Computed values

* MoOCl4 adsorbed on TiN(111), with a full layer of O in the places of the next N, coverage 1.08 per nm², intact: r²SCAN+rVV10 (remark: an idealized termination; a bond of the surface opens) shortest Cl-Ti bond length between adsorbate and surface 2.46 Å, largest change in Mo–Cl bond distance upon adsorption 0.164 Å, largest change in Mo–O bond distance upon adsorption -0.006 Å
* TiCl$_{4}$ on the bare (101) surface of anatase TiO$_{2}$, non-dissociative adsorption, θ = 0.86 nm⁻²: r²SCAN+rVV10 shortest Cl-Ti bond length between adsorbate and surface 2.41 Å, shortest Ti-O bond length between adsorbate and surface 1.90 Å, largest change in Ti–Cl bond distance upon adsorption 0.375 Å